CoNiPtSi6 (Imm2) by PBEsol -> average distance between Pt and its 8 nearest neighbours 2.469 Å